DFT results

Al2 Ba3 In1 O8 [C2/m] by DFT-r2SCAN => electron mass (along a) 4.0 m_e, electron mass (along b) 6.2 m_e
Ca3 Fe7 O24 Si6 [P1] by r2SCAN+U => electron mass (at 12° from the normal to the ab plane) 14 m_e, electron mass (at 12° from [110]) 18 m_e
Rb2UI4Cl2 [C2/m] by r2SCAN+U => electron mass (along a) 9.2 m_e, electron mass (along b) 19 m_e
KCdMnBr5 [C2/c] by r2SCAN+U+rVV10 => electron mass (at 13° from [10−1]) 0.41 m_e, electron mass (along b) 0.56 m_e, electron mass (at 17° from [101]) 0.58 m_e
ZnTi2Sn2O7 [C2/c] by r2SCAN+rVV10 => electron mass (at 6° from [101]) 0.80 m_e, electron mass (along b) 0.95 m_e, electron mass (at 5° from [10−1]) 1.5 m_e
Bi3 Np1 Se8 Tl3 [R-3m] by r2SCAN+rVV10 => electron mass (in the ab plane) 0.40 m_e, electron mass (along c) 0.33 m_e
Br4 C6 Na1 O2 [P21/c] by r2SCAN+rVV10 => electron mass (along b) 1.7 m_e
Pb2OsO5(OH) [Cm] by DFT-r2SCAN => electron mass (at 19° from the normal to the bc plane) 1.2 m_e, electron mass (along b) 3.4 m_e, electron mass (at 19° from c) 6.2 m_e
Ce(CN2)Br [P21/m] by DFT-r2SCAN => electron mass (at 16° from a) 48 m_e
Cr1 Fe1 O12 V4 [C2] by r2SCAN+U => electron mass (at 4° from a) 2.3 m_e, electron mass (along b) 3.0 m_e, electron mass (at 4° from the normal to the ab plane) 26 m_e
Ag2 Ce1 La1 O2 Te2 [P4mm] by DFT-r2SCAN => electron mass (in the ab plane) 5.1 m_e
Na2TlPaTe4 [P2/m] by r2SCAN+rVV10 => electron mass (along b) 4.5 m_e, electron mass (at 2° from [101]) 22 m_e